{"formula": "CO2", "sg": "Pa-3", "xc": "r2SCAN+D4", "formation energy per atom [eV/atom]": -1.38}
{"formula": "Ti6RhIr", "sg": "P2/m", "case": "NM calculation", "xc": "DFT-PBE", "formation energy per atom [eV/atom]": -0.49}